Calculated properties

* B2 AuZn (space group Pm-3m), -0.8% biaxial strain in the (001) plane: LDA density of states within about 0.2 eV of the Fermi level 0.231 states/eV per atom, mean Fermi velocity 14.87 10⁵ m/s